Simulation summary

We ran HSE06 on r²SCAN geometries on a Zn atom (neighbours O at 1.86, 1.87 and 1.94 Å; nearest metal Zn at 3.07 Å; 2.03 Å from the defect) at an O vacancy (charge +2; the missing O was bonded to 1 In and 3 Zn; nearest metals In at 2.0 Å, Zn at 2.0 Å, Zn at 2.3 Å, Zn at 3.1 Å and Zn at 3.2 Å) in low-density amorphous InGaZnO₄ (4.75 g/cm³) (remark: such values missed their lab check; a learned potential made the glass) and found that its zinc-67 quadrupolar coupling C_Q is 57.6 MHz and its η_Q is 0.34.